DFT results

Crystal	System	Method	Computed largest spacing between adjacent energy levels near the Fermi level [eV]	Computed highest occupied to lowest unoccupied eigenvalue gap [eV]
LaOAt	point defect Se_{O} in a sheet, 1-in-8 replacement	TASK	3.882	3.882